Simulation summary

We ran DD-PBE0 on HSE06 geometries on Ag on Zn's site next to Li on Zn's site in wurtzite ZnO (space group P63mc) (charge 0, spin 1, about Cs symmetry, nucleus: Zn with 4 O at 1.96 to 1.98 Å, 3.28 Å from the atom with the most spin, mean of 2 alike) (remark: the isotropic part lacks core polarization) and found that its a_iso(⁶⁷Zn) is -6.29 MHz and its ⁶⁷Zn anisotropic hyperfine constant b (A∥ = a + 2b) is -0.67 MHz.